bare TiN(100) surface, surface Ti atom (bonded to 5 N, and to F of the adsorbate; 0.1 Å below the adsorbate-free surface's top heavy atom) beside intact adsorbed CF3, coverage 0.86 per nm² by RPBE ΔSCF on r2SCAN+rVV10 geometries (remark: its lab check passed, but had no case like this; its calibration, in a metal, may not carry over) => Ti 2p3/2 binding energy (referenced to the Fermi level, calibrated to one measured line) 454.97 eV